First-principles data

Task: estimate the transition-state theory on HSE06-D3(BJ)//r2SCAN+rVV10 result for the reaction SiCl4 → SiCl3* + Cl* on dried amorphous SiO2 with 1.4 × 10¹⁴ free OH/cm² and strained, exposed surface Si (10 Pa gas pressure, 1.45 nm² cell) (remark: r2SCAN+rVV10 missed its lab check on sticking probabilities; one patch of a glass that a learned potential made; the slab has a lower form; with estimated vibrations).
Answer: log10 of the rate constant of the reaction from the adsorbed state in s⁻¹ (250 °C) 1.9